Cu₃Au₂Sn (space group C2, no. 5)
functional: r2SCAN
reflectivity R(λ = 589 nm): 66.69 %
refractive index at 589 nm: 1.986
optical extinction coefficient at a wavelength of 193 nm: 1.797

Pt₈Ge (space group I4/mmm, no. 139), (100) facet, 12.4 Å thin film
functional: r2SCAN
average distance from each atom to its closest neighbor: 2.630 Å
film thickness t from the outermost nuclear positions: 11.56 Å
minimum nearest-neighbour distance: 2.456 Å

Sr₂ZnNAs (space group P2₁/m, no. 11), (100) facet, 19.5 Å thin film
functional: rSCAN
conduction band minimum below the vacuum level: 1.5 eV

Nb₂Pt (space group C2/m, no. 12)
functional: r2SCAN
cell volume per atom: 17 Å^3/atom

Y4CNO2 (space group I4/mmm), neutral N interstitial, 32-atom cell
functional: PBEsol
average DOS within approximately ±0.4 eV of the Fermi level: 0.213 states/eV per atom

Cu₂GeS₂Te (space group Imm2, no. 44), (100) facet, 5.9 Å thin film
functional: r2SCAN
surface energy: 0.4 J/m^2

In₄SbTe₃ (space group I4/mmm, no. 139), Br on the Te site (BrTe) (site 2 of 2), sublattice concentration 1/12
functional: r2SCAN
substitutional energy: -0.5 eV

NiPbF₆ (space group R-3, no. 148), Bi on the Pb site (BiPb), sublattice concentration 1/4
functional: LDA
net spin magnetic moment per cell: 8.998 μB
maximum spin magnetic moment on a single atom: 1.730 μB

Ba₂LaO₃, thin (001)-oriented layer, around 12 Å in thickness, indices relative to the ordered structure's axes
functional: LDA
average DOS within approximately ±0.2 eV of the Fermi level: 0.339 states/eV per atom

Nb₈CN₃ (space group P-3m1, no. 164), O on the N site (ON) (site 2 of 2), sublattice concentration 1/12
functional: PBEsol+DMFT
long-time d-shell moment in the paramagnet (maximum over sites): 0.084 μB
max. d-shell μ_inst: 1.692 μB

Hf₂TaS₄Se₂ (space group C2/m, no. 12), free-standing 2D crystal, layer count 3
functional: HSE06+D3(BJ)
work function Φ: 5.2 eV

Sr₃La₃ScSe₈ (space group R-3m, no. 166), neutral Se vacancy (VSe) (5-fold site), 30-site supercell
functional: r2SCAN+SOC
average DOS within approximately ±0.4 eV of the Fermi level: 0.456 states/eV per atom